DFT results

Task: estimate the r2SCAN result for GaBaN (#12).
Answer: fractional change in magnetic moment per fractional change in volume 1.04 and bulk modulus 46.8 GPa

Q: What does r2SCAN give for Ru2TaTi3 (#123)?
A: The volume-specific absorption cross-section σ_abs/V of a small sphere in H₂O (400–700 nm) is 8.8 μm²/μm³ and the volume-specific absorption cross-section σ_abs/V of a small sphere in H₂O (700–1350 nm) is 4.0 μm²/μm³.